First-principles data

HSE06-D3(BJ)//r2SCAN+rVV10 with a ωB97M-V cluster correction gives the etch step (*Si)SiF3 + Br(g) → *Si• + SiBrF3(g) (Br• breaking the last Si-Si back bond; once the site has reacted with 2 F2) on mono-F-terminated Si(110), one F per top-layer Si (lateral cell area of 1.25 nm²) (remark: r2SCAN+rVV10 missed its lab check on barriers; a lower path may exist; semilocal DFT tends to lower or remove radicals' barriers) an activation energy from the adsorbed state of 0.74 eV and an overall activation energy with desorption included, taken as the largest climb from any state to a later one of 0.74 eV.
rev-vdW-DF2//r2SCAN+rVV10 predicts that the etch step *Ta + *Br → TaBr(g) (the Ta is an adatom, and takes Br from the terrace) on Ta(110) with 0.8 Br per nm² on its terrace (1.23 nm² cell) (remark: not checked against measurements; a higher saddle may lie on the way; its electronic state is in doubt) has an E_a of 0.38 eV.
RPBE//r2SCAN+rVV10 gives the reaction O-H* + Ti(C5Me5)(OMe)3 → O-Ti(C5Me5)(OMe)2* + MeOH (first ligand exchange) on α-cristobalite SiO2(101) surface with 4.9 single silanol groups/nm² (periodic cell with a 1.63 nm² cross section) (remark: r2SCAN+rVV10 missed its lab check on barriers) an activation energy from the adsorbed state of 0.84 eV, a transition-state energy relative to the separated reactants of 0.94 eV, a ΔE‡_rev (adsorbed products → TS) of 0.39 eV and an effective barrier with desorption included (largest climb from any state to a later one along the reaction path) of 0.94 eV.
rev-vdW-DF2//r2SCAN+rVV10 gives the reaction Si-H* + SiCl4 → Si-SiCl3* + HCl (ligand exchange on a hydrogen-ended surface) on Si0.5Ge0.5(100)-(2×1), with one H on each dimer atom (1.22 nm² cell) (remark: not checked against measurements; one random arrangement of the alloy) an activation energy from the adsorbed state of 1.80 eV, a transition-state energy relative to the separated reactants of 1.50 eV, a ΔE‡_rev (adsorbed products) of 1.32 eV and an overall reaction barrier, maximum energy rise from any state to a subsequent state, including product desorption of 1.80 eV.